- V3Te2 in I4/mmm, no. 139: r2SCAN+rVV10 vibrational free energy (50 K) 29 meV/atom, vibrational free energy (100 K) 25 meV/atom, vibrational free energy (200 K) 5 meV/atom, vibrational free energy (298 K) -26 meV/atom, vibrational free energy (600 K) -164 meV/atom, vibrational free energy (1000 K) -407 meV/atom
- Mn2CoSb in Imm2, no. 44: r2SCAN meta-GGA vibrational free energy (50 K) 27 meV/atom, vibrational free energy (100 K) 22 meV/atom, vibrational free energy (200 K) 1 meV/atom, vibrational free energy (298 K) -31 meV/atom, vibrational free energy (600 K) -174 meV/atom, vibrational free energy (1000 K) -424 meV/atom
- GaTeF in Pnnm, no. 58: r2SCAN+rVV10 vibrational free energy (50 K) 33 meV/atom, vibrational free energy (100 K) 27 meV/atom, vibrational free energy (200 K) 5 meV/atom, vibrational free energy (298 K) -28 meV/atom, vibrational free energy (600 K) -171 meV/atom, vibrational free energy (1000 K) -419 meV/atom
- Sm2O2S in P-3m1: r2SCAN meta-GGA vibrational free energy (50 K) 49 meV/atom, vibrational free energy (100 K) 47 meV/atom, vibrational free energy (200 K) 34 meV/atom, vibrational free energy (298 K) 13 meV/atom, vibrational free energy (600 K) -92 meV/atom, vibrational free energy (1000 K) -288 meV/atom
- NaSrCrF6 in P21/c, no. 14: r2SCAN+U vibrational free energy (50 K) 49 meV/atom, vibrational free energy (100 K) 46 meV/atom, vibrational free energy (200 K) 32 meV/atom, vibrational free energy (298 K) 9 meV/atom, vibrational free energy (600 K) -100 meV/atom, vibrational free energy (1000 K) -302 meV/atom
- Ag2CuTaTe4 in P-42m, no. 111: r2SCAN+rVV10 vibrational free energy (50 K) 21 meV/atom, vibrational free energy (100 K) 13 meV/atom, vibrational free energy (200 K) -15 meV/atom, vibrational free energy (298 K) -54 meV/atom, vibrational free energy (600 K) -219 meV/atom, vibrational free energy (1000 K) -498 meV/atom
- Zn2V3O8 in C2/m, no. 12: r2SCAN+U vibrational free energy (50 K) 69 meV/atom, vibrational free energy (100 K) 68 meV/atom, vibrational free energy (200 K) 60 meV/atom, vibrational free energy (298 K) 44 meV/atom, vibrational free energy (600 K) -38 meV/atom, vibrational free energy (1000 K) -201 meV/atom
- I-copper tungsten sulfide: r2SCAN+rVV10 vibrational free energy (50 K) 41 meV/atom, vibrational free energy (100 K) 38 meV/atom, vibrational free energy (200 K) 21 meV/atom, vibrational free energy (298 K) -5 meV/atom, vibrational free energy (600 K) -127 meV/atom, vibrational free energy (1000 K) -346 meV/atom
- copper molybdate-III in P-1, no. 2: r2SCAN meta-GGA vibrational free energy (50 K) 71 meV/atom, vibrational free energy (100 K) 70 meV/atom, vibrational free energy (200 K) 61 meV/atom, vibrational free energy (298 K) 45 meV/atom, vibrational free energy (600 K) -38 meV/atom, vibrational free energy (1000 K) -203 meV/atom
- Hf2Se3S in P-3m1: r2SCAN+rVV10 vibrational free energy (50 K) 29 meV/atom, vibrational free energy (100 K) 24 meV/atom, vibrational free energy (200 K) 3 meV/atom, vibrational free energy (298 K) -29 meV/atom, vibrational free energy (600 K) -170 meV/atom, vibrational free energy (1000 K) -417 meV/atom
- Ni2Ga3 in P-3m1, no. 164: r2SCAN meta-GGA vibrational free energy (50 K) 33 meV/atom, vibrational free energy (100 K) 30 meV/atom, vibrational free energy (200 K) 13 meV/atom, vibrational free energy (298 K) -15 meV/atom, vibrational free energy (600 K) -142 meV/atom, vibrational free energy (1000 K) -371 meV/atom
- Hf2FePtSb2 in I-42d, no. 122: r2SCAN meta-GGA vibrational free energy (50 K) 29 meV/atom, vibrational free energy (100 K) 25 meV/atom, vibrational free energy (200 K) 5 meV/atom, vibrational free energy (298 K) -25 meV/atom, vibrational free energy (600 K) -163 meV/atom, vibrational free energy (1000 K) -405 meV/atom